Relaxed structures from a DFT study of Pt(MeCp)Me3 adsorbed on Ge(100)-(2×1), with one OH and one H on each dimer, and every OH on the same side of the row

They can include metastable forms and reference structures, such as a clean host or a free molecule. Learned potentials proposed many of the starting structures, and made any amorphous part.

A slab (C9Ge56H40O4Pt), relaxed in r2SCAN+rVV10 with the first 32 atoms held:
110
Lattice="11.3135 0 0 0 11.3135 0 0 0 32" pbc="T T F"
H 3.679 0.85 5.012
H 9.329 0.845 5
H 4.81 1.982 5.005
H 10.466 1.981 5.005
H 0.845 3.673 5
H 6.507 3.678 5.011
H 1.98 4.81 5.005
H 7.639 4.811 5.005
H 3.673 6.502 5
H 9.335 6.507 5.012
H 4.809 7.638 5.005
H 10.467 7.639 5.005
H 0.85 9.335 5.012
H 6.502 9.33 5
H 1.982 10.467 5.005
H 7.637 10.466 5.005
Ge 2.828 0 5.94
Ge 8.485 0 5.94
Ge 0 2.828 5.94
Ge 5.657 2.828 5.94
Ge 2.828 5.657 5.94
Ge 8.485 5.657 5.94
Ge 0 8.485 5.94
Ge 5.657 8.485 5.94
Ge 1.414 1.414 7.354
Ge 7.071 1.414 7.354
Ge 4.243 4.243 7.354
Ge 9.899 4.243 7.354
Ge 1.414 7.071 7.354
Ge 7.071 7.071 7.354
Ge 4.243 9.899 7.354
Ge 9.899 9.899 7.354
Ge 11.29 0.018 8.764
Ge 8.498 2.797 8.758
Ge 2.808 2.853 8.759
Ge 0.026 5.65 8.759
Ge 5.633 5.677 8.762
Ge 2.834 8.459 8.761
Ge 8.467 8.509 8.762
Ge 5.689 11.3 8.755
Ge 4.263 1.429 10.08
Ge 7.059 4.226 10.088
Ge 9.919 7.095 10.098
Ge 1.395 9.884 10.102
Ge 1.415 4.254 10.246
Ge 4.226 7.064 10.248
Ge 7.082 9.911 10.25
Ge 9.887 1.404 10.253
Ge 8.529 5.617 11.405
Ge 2.877 11.279 11.402
Ge 5.637 2.847 11.498
Ge 11.284 8.516 11.534
Ge 8.486 -0.001 11.746
Ge 11.309 2.832 11.675
Ge 2.813 5.663 11.732
Ge 5.651 8.491 11.667
Ge 1.523 1.33 12.872
Ge 7.167 6.985 12.868
Ge 6.984 1.492 13.027
Ge 9.844 4.312 13.013
Ge 1.326 7.15 13.046
Ge 4.188 9.966 13.004
Ge 4.281 4.183 13.083
Ge 9.944 9.854 13.151
Ge 6.241 5.174 14.196
Ge 0.638 10.842 14.236
Ge 5.133 0.511 14.285
Ge 3.315 2.25 14.252
Ge 7.968 3.357 14.26
Ge 10.783 6.168 14.305
Ge 8.945 7.888 14.27
Ge 2.34 8.999 14.28
H 5.495 0.131 15.73
H 8.299 3.035 15.724
H 11.135 5.774 15.748
H 2.727 8.666 15.73
O 0.585 0.402 15.814
O 6.054 5.954 15.826
O 2.712 2.612 15.9
O 8.223 8.152 15.896
H 9.165 0.528 16.043
H 7.509 7.504 16.021
H 2.028 1.955 16.112
H 10.713 9.2 16.399
H 5.67 5.366 16.485
H 0.22 11.199 16.554
H 10.803 2.496 16.931
C 8.924 0.478 17.095
H 7.608 9.982 17.225
C 10.943 9.017 17.455
H 0.706 8.888 17.573
H 10.431 8.099 17.743
C 8.076 10.816 17.724
H 9.628 3.491 17.798
C 10.24 2.587 17.861
C 9.379 1.392 18.084
H 1.08 0.754 18.424
Pt 10.217 10.587 18.596
H 10.947 2.727 18.681
H 1.566 10.399 18.79
C 0.839 11.18 19.014
C 8.015 11.133 19.1
C 8.832 0.968 19.34
H 7.479 10.575 19.852
H 0.908 0.115 20.074
H 9.772 8.498 20.12
H 0.208 8.805 20.081
C 10.54 9.271 20.155
H 8.973 1.466 20.287
H 10.471 9.82 21.095

A slab (C9Ge56H40O4Pt), relaxed in r2SCAN+rVV10 with the first 32 atoms held:
110
Lattice="11.3135 0 0 0 11.3135 0 0 0 32" pbc="T T F"
H 3.679 0.85 5.012
H 9.329 0.845 5
H 4.81 1.982 5.005
H 10.466 1.981 5.005
H 0.845 3.673 5
H 6.507 3.678 5.011
H 1.98 4.81 5.005
H 7.639 4.811 5.005
H 3.673 6.502 5
H 9.335 6.507 5.012
H 4.809 7.638 5.005
H 10.467 7.639 5.005
H 0.85 9.335 5.012
H 6.502 9.33 5
H 1.982 10.467 5.005
H 7.637 10.466 5.005
Ge 2.828 0 5.94
Ge 8.485 0 5.94
Ge 0 2.828 5.94
Ge 5.657 2.828 5.94
Ge 2.828 5.657 5.94
Ge 8.485 5.657 5.94
Ge 0 8.485 5.94
Ge 5.657 8.485 5.94
Ge 1.414 1.414 7.354
Ge 7.071 1.414 7.354
Ge 4.243 4.243 7.354
Ge 9.899 4.243 7.354
Ge 1.414 7.071 7.354
Ge 7.071 7.071 7.354
Ge 4.243 9.899 7.354
Ge 9.899 9.899 7.354
Ge 11.296 0.023 8.762
Ge 2.806 2.846 8.764
Ge 8.518 2.814 8.755
Ge 0.013 5.625 8.758
Ge 5.636 5.682 8.76
Ge 2.854 8.478 8.759
Ge 8.461 8.505 8.762
Ge 5.663 11.287 8.761
Ge 4.224 1.399 10.102
Ge 7.091 4.257 10.08
Ge 9.887 7.054 10.088
Ge 1.433 9.922 10.099
Ge 9.91 1.424 10.25
Ge 4.244 7.082 10.246
Ge 7.054 9.892 10.248
Ge 1.402 4.231 10.253
Ge 5.705 2.793 11.402
Ge 0.043 8.443 11.406
Ge 2.8 0.029 11.533
Ge 8.466 5.674 11.498
Ge 8.479 0.004 11.668
Ge 0 2.825 11.745
Ge 2.824 5.659 11.675
Ge 5.642 8.49 11.732
Ge 4.35 4.157 12.873
Ge 9.994 9.81 12.87
Ge 7.016 1.479 13.004
Ge 9.811 4.317 13.027
Ge 1.358 7.137 13.012
Ge 4.155 9.976 13.046
Ge 1.458 1.366 13.149
Ge 7.11 7.009 13.084
Ge 3.463 2.355 14.236
Ge 9.07 7.998 14.199
Ge 5.167 0.513 14.28
Ge 7.961 3.336 14.286
Ge 6.143 5.075 14.254
Ge 10.798 6.181 14.261
Ge 2.299 8.992 14.303
Ge 0.461 10.713 14.269
H 5.554 0.182 15.729
H 8.324 2.956 15.73
H 11.133 5.855 15.725
H 2.651 8.6 15.747
O 3.401 3.227 15.813
O 8.883 8.778 15.829
O 5.538 5.437 15.901
O 11.053 10.972 15.895
H 10.341 10.323 16.02
H 0.659 3.315 16.088
H 4.853 4.781 16.112
H 2.26 0.688 16.384
H 8.498 8.191 16.488
H 3.049 2.703 16.554
H 2.304 5.285 16.975
C 0.44 3.25 17.144
H 10.457 1.428 17.278
C 2.485 0.484 17.436
H 3.56 0.343 17.555
H 1.963 10.88 17.708
C 10.928 2.26 17.778
C 1.749 5.364 17.91
H 1.123 6.26 17.856
C 0.905 4.157 18.136
H 3.926 3.556 18.426
Pt 1.774 2.04 18.605
H 4.444 1.881 18.71
H 2.46 5.511 18.725
C 3.714 2.643 18.988
C 10.891 2.559 19.159
C 0.387 3.712 19.396
H 10.375 1.986 19.915
H 3.126 0.259 20.048
C 2.14 0.711 20.144
H 3.815 2.852 20.054
H 1.382 11.241 20.114
H 0.542 4.202 20.346
H 2.081 1.248 21.091

A slab (C9Ge56H40O4Pt), relaxed in r2SCAN+rVV10 with the first 32 atoms held:
110
Lattice="11.3135 0 0 0 11.3135 0 0 0 32" pbc="T T F"
H 3.679 0.85 5.012
H 9.329 0.845 5
H 4.81 1.982 5.005
H 10.466 1.981 5.005
H 0.845 3.673 5
H 6.507 3.678 5.011
H 1.98 4.81 5.005
H 7.639 4.811 5.005
H 3.673 6.502 5
H 9.335 6.507 5.012
H 4.809 7.638 5.005
H 10.467 7.639 5.005
H 0.85 9.335 5.012
H 6.502 9.33 5
H 1.982 10.467 5.005
H 7.637 10.466 5.005
Ge 2.828 0 5.94
Ge 8.485 0 5.94
Ge 0 2.828 5.94
Ge 5.657 2.828 5.94
Ge 2.828 5.657 5.94
Ge 8.485 5.657 5.94
Ge 0 8.485 5.94
Ge 5.657 8.485 5.94
Ge 1.414 1.414 7.354
Ge 7.071 1.414 7.354
Ge 4.243 4.243 7.354
Ge 9.899 4.243 7.354
Ge 1.414 7.071 7.354
Ge 7.071 7.071 7.354
Ge 4.243 9.899 7.354
Ge 9.899 9.899 7.354
Ge 11.289 0.018 8.761
Ge 8.492 2.803 8.761
Ge 2.812 2.853 8.761
Ge 0.033 5.643 8.758
Ge 5.632 5.675 8.763
Ge 2.842 8.453 8.759
Ge 8.466 8.51 8.76
Ge 5.683 11.305 8.76
Ge 4.263 1.437 10.097
Ge 7.049 4.226 10.1
Ge 9.919 7.087 10.083
Ge 1.401 9.88 10.088
Ge 9.884 1.406 10.246
Ge 7.073 9.909 10.247
Ge 1.43 4.255 10.251
Ge 4.228 7.057 10.255
Ge 8.523 5.628 11.399
Ge 2.868 11.275 11.401
Ge 5.628 2.857 11.534
Ge 11.3 8.498 11.505
Ge 8.472 0.004 11.731
Ge 11.312 2.832 11.66
Ge 5.65 8.485 11.673
Ge 2.833 5.651 11.757
Ge 1.508 1.326 12.87
Ge 7.168 6.984 12.883
Ge 6.985 1.49 13.044
Ge 9.844 4.31 12.982
Ge 1.333 7.146 13.044
Ge 4.185 9.969 13.001
Ge 9.94 9.838 13.081
Ge 4.293 4.187 13.159
Ge 8.968 7.906 14.248
Ge 0.582 10.829 14.199
Ge 5.131 0.501 14.299
Ge 3.29 2.216 14.276
Ge 8.012 3.34 14.269
Ge 6.297 5.175 14.254
Ge 10.776 6.162 14.274
Ge 2.32 9.02 14.268
H 5.484 0.088 15.735
H 8.438 3.003 15.706
H 11.096 5.764 15.724
H 2.684 8.722 15.733
O 0.381 0.304 15.823
O 6.218 6.025 15.847
O 2.566 2.46 15.906
H 3.676 6.169 15.943
O 8.377 8.258 15.903
H 1.826 1.839 16.012
H 7.675 7.618 16.106
H 2.69 4.708 16.239
H 5.011 3.566 16.301
H 2.022 6.311 16.542
H 0.001 11.031 16.486
H 6.026 5.44 16.601
C 2.934 5.71 16.599
H 6.449 2.793 17.031
C 5.413 3.089 17.202
H 4.809 2.204 17.4
C 3.418 5.668 18.005
H 7.785 4.054 18.076
H 4.899 7.325 18.084
H 7.448 5.773 18.369
C 4.368 6.539 18.6
C 7.269 4.758 18.73
Pt 5.231 4.394 18.792
H 2.218 3.996 18.884
C 2.953 4.774 19.026
H 6.641 2.223 19.406
H 7.678 4.664 19.737
H 4.955 2.051 19.943
C 5.803 2.733 19.878
C 4.476 6.211 19.995
C 3.59 5.134 20.248
H 5.099 6.711 20.72
H 6.097 3.055 20.878
H 3.455 4.639 21.198

A slab (C9Ge56H40O4Pt), relaxed in r2SCAN+rVV10 with the first 32 atoms held:
110
Lattice="11.3135 0 0 0 11.3135 0 0 0 32" pbc="T T F"
H 3.679 0.85 5.012
H 9.329 0.845 5
H 4.81 1.982 5.005
H 10.466 1.981 5.005
H 0.845 3.673 5
H 6.507 3.678 5.011
H 1.98 4.81 5.005
H 7.639 4.811 5.005
H 3.673 6.502 5
H 9.335 6.507 5.012
H 4.809 7.638 5.005
H 10.467 7.639 5.005
H 0.85 9.335 5.012
H 6.502 9.33 5
H 1.982 10.467 5.005
H 7.637 10.466 5.005
Ge 2.828 0 5.94
Ge 8.485 0 5.94
Ge 0 2.828 5.94
Ge 5.657 2.828 5.94
Ge 2.828 5.657 5.94
Ge 8.485 5.657 5.94
Ge 0 8.485 5.94
Ge 5.657 8.485 5.94
Ge 1.414 1.414 7.354
Ge 7.071 1.414 7.354
Ge 4.243 4.243 7.354
Ge 9.899 4.243 7.354
Ge 1.414 7.071 7.354
Ge 7.071 7.071 7.354
Ge 4.243 9.899 7.354
Ge 9.899 9.899 7.354
Ge 11.296 0.022 8.761
Ge 2.805 2.848 8.76
Ge 8.514 2.813 8.76
Ge 0.013 5.632 8.761
Ge 5.636 5.682 8.76
Ge 2.851 8.474 8.762
Ge 8.462 8.504 8.76
Ge 5.67 11.287 8.759
Ge 4.23 1.401 10.09
Ge 7.086 4.258 10.085
Ge 9.889 7.064 10.093
Ge 1.425 9.914 10.101
Ge 1.404 4.235 10.25
Ge 4.243 7.077 10.249
Ge 7.062 9.892 10.248
Ge 9.911 1.421 10.251
Ge 5.686 2.805 11.409
Ge 0.022 8.463 11.434
Ge 2.817 0.019 11.504
Ge 8.477 5.669 11.493
Ge 0.004 2.829 11.736
Ge 2.819 5.658 11.684
Ge 5.649 8.486 11.725
Ge 8.488 11.311 11.677
Ge 4.332 4.156 12.909
Ge 9.985 9.819 12.939
Ge 7.016 1.484 12.98
Ge 9.824 4.322 13.03
Ge 1.345 7.138 13.011
Ge 4.162 9.972 13.032
Ge 1.482 1.36 13.096
Ge 7.123 7.008 13.067
Ge 3.442 2.33 14.248
Ge 6.162 5.075 14.235
Ge 9.048 7.988 14.245
Ge 5.181 0.512 14.258
Ge 7.967 3.329 14.268
Ge 10.802 6.179 14.287
Ge 2.299 8.993 14.284
Ge 0.499 10.753 14.269
H 5.609 0.164 15.69
H 8.31 2.947 15.717
H 11.176 5.829 15.737
H 2.664 8.607 15.723
O 3.246 3.09 15.877
O 5.583 5.457 15.893
O 8.755 8.72 15.873
O 11.245 11.178 15.918
H 4.881 4.83 16.123
H 10.563 10.553 16.198
H 5.053 8.302 16.314
H 3.049 11.115 16.381
H 3.013 2.428 16.541
H 8.248 8.147 16.459
H 3.201 6.499 17.159
C 3.181 0.143 17.413
C 5.13 8.471 17.377
H 4.005 0.861 17.457
H 6.53 10.219 17.535
H 2.252 0.612 17.743
H 1.584 8.523 17.791
C 5.926 9.473 18.028
C 3.625 6.498 18.164
H 1.061 10.159 18.237
H 4.198 5.575 18.281
C 4.508 7.677 18.381
C 1.694 9.322 18.528
Pt 3.683 9.854 18.61
H 2.808 6.477 18.887
C 5.789 9.301 19.423
H 1.388 8.957 19.51
C 4.897 8.203 19.651
H 2.068 0.116 20.017
C 3.103 11.111 20.138
H 3.75 0.676 20.15
H 6.258 9.905 20.184
H 4.61 7.803 20.612
H 3.202 10.571 21.081

A slab (C9Ge56H40O4Pt), relaxed in r2SCAN+rVV10 with the first 32 atoms held:
110
Lattice="11.3135 0 0 0 11.3135 0 0 0 32" pbc="T T F"
H 3.679 0.85 5.012
H 9.329 0.845 5
H 4.81 1.982 5.005
H 10.466 1.981 5.005
H 0.845 3.673 5
H 6.507 3.678 5.011
H 1.98 4.81 5.005
H 7.639 4.811 5.005
H 3.673 6.502 5
H 9.335 6.507 5.012
H 4.809 7.638 5.005
H 10.467 7.639 5.005
H 0.85 9.335 5.012
H 6.502 9.33 5
H 1.982 10.467 5.005
H 7.637 10.466 5.005
Ge 2.828 0 5.94
Ge 8.485 0 5.94
Ge 0 2.828 5.94
Ge 5.657 2.828 5.94
Ge 2.828 5.657 5.94
Ge 8.485 5.657 5.94
Ge 0 8.485 5.94
Ge 5.657 8.485 5.94
Ge 1.414 1.414 7.354
Ge 7.071 1.414 7.354
Ge 4.243 4.243 7.354
Ge 9.899 4.243 7.354
Ge 1.414 7.071 7.354
Ge 7.071 7.071 7.354
Ge 4.243 9.899 7.354
Ge 9.899 9.899 7.354
Ge 11.29 0.018 8.764
Ge 8.498 2.797 8.758
Ge 2.808 2.853 8.759
Ge 0.026 5.65 8.76
Ge 5.633 5.677 8.762
Ge 2.835 8.459 8.761
Ge 8.467 8.508 8.762
Ge 5.689 11.3 8.756
Ge 4.262 1.429 10.08
Ge 7.059 4.226 10.088
Ge 9.918 7.094 10.099
Ge 1.395 9.884 10.102
Ge 1.415 4.254 10.246
Ge 4.226 7.064 10.248
Ge 7.081 9.91 10.25
Ge 9.887 1.403 10.253
Ge 8.528 5.616 11.406
Ge 2.877 11.279 11.402
Ge 5.637 2.846 11.498
Ge 11.285 8.515 11.534
Ge 11.308 2.831 11.675
Ge 2.813 5.662 11.733
Ge 5.65 8.49 11.668
Ge 8.484 11.312 11.745
Ge 1.521 1.329 12.872
Ge 7.165 6.983 12.87
Ge 6.982 1.49 13.027
Ge 9.842 4.31 13.013
Ge 1.325 7.149 13.047
Ge 4.187 9.965 13.004
Ge 4.281 4.182 13.084
Ge 9.943 9.853 13.149
Ge 6.24 5.171 14.199
Ge 0.634 10.841 14.235
Ge 5.131 0.509 14.286
Ge 3.313 2.248 14.254
Ge 7.968 3.354 14.261
Ge 10.782 6.166 14.305
Ge 8.944 7.888 14.269
Ge 2.338 8.999 14.281
H 5.495 0.129 15.73
H 8.302 3.029 15.725
H 11.134 5.774 15.748
H 2.724 8.669 15.73
O 0.572 0.403 15.812
O 6.053 5.95 15.829
O 2.708 2.61 15.901
O 8.223 8.152 15.895
H 7.51 7.503 16.021
H 9.148 0.503 16.078
H 2.022 1.954 16.11
H 10.726 9.189 16.389
H 5.667 5.362 16.488
H 0.217 11.195 16.554
H 10.793 2.474 16.957
C 8.924 0.446 17.133
H 7.617 9.945 17.272
C 10.955 8.99 17.442
H 0.718 8.851 17.557
H 10.436 8.073 17.719
H 9.618 3.457 17.837
C 8.09 10.777 17.769
C 10.239 2.558 17.892
C 9.389 1.356 18.121
H 1.092 0.743 18.428
Pt 10.245 10.551 18.605
H 10.951 2.703 18.706
H 1.6 10.38 18.723
C 0.873 11.147 18.994
C 8.049 11.084 19.148
C 8.864 0.922 19.382
H 7.526 10.519 19.904
H 0.969 0.047 20.059
H 9.836 8.445 20.117
H 0.27 8.768 20.058
C 10.599 9.225 20.148
H 9.017 1.416 20.329
H 10.537 9.765 21.094

A slab (C9Ge56H40O4Pt), relaxed in r2SCAN+rVV10 with the first 32 atoms held:
110
Lattice="11.3135 0 0 0 11.3135 0 0 0 32" pbc="T T F"
H 3.679 0.85 5.012
H 9.329 0.845 5
H 4.81 1.982 5.005
H 10.466 1.981 5.005
H 0.845 3.673 5
H 6.507 3.678 5.011
H 1.98 4.81 5.005
H 7.639 4.811 5.005
H 3.673 6.502 5
H 9.335 6.507 5.012
H 4.809 7.638 5.005
H 10.467 7.639 5.005
H 0.85 9.335 5.012
H 6.502 9.33 5
H 1.982 10.467 5.005
H 7.637 10.466 5.005
Ge 2.828 0 5.94
Ge 8.485 0 5.94
Ge 0 2.828 5.94
Ge 5.657 2.828 5.94
Ge 2.828 5.657 5.94
Ge 8.485 5.657 5.94
Ge 0 8.485 5.94
Ge 5.657 8.485 5.94
Ge 1.414 1.414 7.354
Ge 7.071 1.414 7.354
Ge 4.243 4.243 7.354
Ge 9.899 4.243 7.354
Ge 1.414 7.071 7.354
Ge 7.071 7.071 7.354
Ge 4.243 9.899 7.354
Ge 9.899 9.899 7.354
Ge 11.297 0.02 8.761
Ge 2.805 2.848 8.757
Ge 8.515 2.813 8.76
Ge 0.01 5.633 8.763
Ge 5.637 5.682 8.759
Ge 2.853 8.473 8.763
Ge 8.464 8.502 8.76
Ge 5.674 11.282 8.759
Ge 4.232 1.401 10.08
Ge 7.088 4.261 10.085
Ge 9.884 7.063 10.102
Ge 1.424 9.911 10.101
Ge 1.404 4.233 10.246
Ge 9.91 1.417 10.25
Ge 4.249 7.078 10.25
Ge 7.069 9.887 10.252
Ge 5.692 2.799 11.398
Ge 0.022 8.461 11.437
Ge 2.821 0.022 11.495
Ge 8.465 5.673 11.508
Ge 0.002 2.826 11.73
Ge 2.822 5.655 11.675
Ge 5.661 8.481 11.732
Ge 8.495 11.304 11.684
Ge 4.337 4.15 12.891
Ge 7.018 1.483 12.977
Ge 9.825 4.318 13.024
Ge 1.354 7.133 13.005
Ge 9.984 9.805 12.955
Ge 4.173 9.978 13.016
Ge 1.475 1.352 13.088
Ge 7.115 7.002 13.108
Ge 3.437 2.328 14.225
Ge 5.177 0.518 14.252
Ge 7.973 3.323 14.268
Ge 6.148 5.048 14.255
Ge 10.815 6.166 14.283
Ge 9.059 7.966 14.277
Ge 2.327 8.987 14.263
Ge 0.518 10.733 14.266
H 5.591 0.204 15.695
H 8.319 2.932 15.713
H 11.191 5.792 15.726
H 2.72 8.586 15.689
O 3.265 3.104 15.858
O 5.516 5.312 15.918
H 5.068 8.716 15.932
O 0.008 11.143 15.94
O 8.846 8.587 15.957
H 4.804 4.669 16.069
H 10.597 10.563 16.212
H 7.935 8.5 16.27
H 2.944 2.494 16.532
H 2.712 6.311 16.646
H 0.693 8.152 16.826
H 6.101 7.662 16.926
C 5.533 8.596 16.914
H 6.184 9.453 17.105
H 2.574 10.292 17.274
H 4.258 10.872 17.313
C 2.822 6.591 17.684
C 0.7 8.083 17.914
C 3.484 10.35 17.877
H 11.135 7.502 18.207
H 4.681 5.493 18.304
H 0.583 9.09 18.318
C 1.946 7.437 18.413
Pt 4.08 8.438 18.378
C 3.86 6.14 18.569
H 3.272 10.911 18.79
H 5.758 10.351 19.152
C 5.452 9.396 19.58
C 2.455 7.536 19.75
H 6.329 8.759 19.699
C 3.618 6.711 19.84
H 1.997 8.088 20.556
H 4.991 9.575 20.553
H 4.233 6.581 20.717
